Simulation summary

Pt at an W site in a-WN, site average; DFT (r2SCAN) (remark: not checked against measurements; a learned potential made the glass; some hops end in hardly any well; some hops differ from the host atom's; some hops don't start from their lowest state; only 2 sites gave a value; sites were chosen for an easy hop of the host's atom); activation energy of the vacancy hop relative to W's own (barrier difference less binding): -0.31 eV